Computed values

When gaseous BeCl2 is calculated with PBE0-D3(BJ), the Be-Cl distance (centre to ligand) is 1.797 Å, the intrinsic atomic orbital charge on the central Be is 1.52 e and the Bader charge on the central Be is 1.70 e.